Computed values

Q: What does HSE06 give for the (001) surface of PtAg8 (I4/mmm) (4.0 Å film)?
A: The calculated band gap is 0.00 eV.

Q: What does r2SCAN give for InAu2SnBi (C2/m)?
A: The energy of formation is -0.10 eV/atom.

Q: What does TASK give for a neutral Au-site vacancy (VAu) (next to 4 Mg and 5 Sc) in Au2Sc3Mg (Pmc21, orthorhombic) (24-atom cell)?
A: The density of states within about 0.4 eV of the Fermi level is 0.588 states/eV per atom.

Task: estimate the HSE06 result for a CdCaCs2I6(10-10) slab (P-3m1, trigonal) (14.3 Å film).
Answer: electron affinity 2.59 eV

Task: estimate the WC result for Co substituting for Cr in Cr (Im-3m) (12.5% Co) (remark: doubtful).
Answer: density of states within about 0.4 eV of the Fermi level 0.768 states/eV per atom, spin polarisation near the Fermi level 18.45 %, net spin moment of the cell 2.595 μB and largest spin moment on one atom 1.090 μB

Task: estimate the PBEsol result for MoNb2Hf (P4/mmm, tetragonal).
Answer: lowest optical phonon at the zone centre (negative if imaginary) 103.4 cm⁻¹

Task: estimate the r²SCAN+SOC result for a neutral Sb-site vacancy (VSb) (site 1 of 2) in YLa5Sb6 (C2/m, monoclinic) (36-atom cell, from the pure elements) (remark: doubtful: it includes the strain energy of another functional's geometry).
Answer: defect formation energy 3.52 eV

Q: What does r2SCAN give for PtRuBaO6 (P312, trigonal)?
A: The net moment is 0.22 μB/atom.